Simulation summary

gaseous CrO2H(OiPr)⁻, doublet, anion of: hydrido(isopropoxo)dioxochromium | ωB97X-D3(BJ) | Hirshfeld spin density on the terminal H of the central Cr atom -0.01 | integrated Hirshfeld spin density on the isopropoxy group 0.08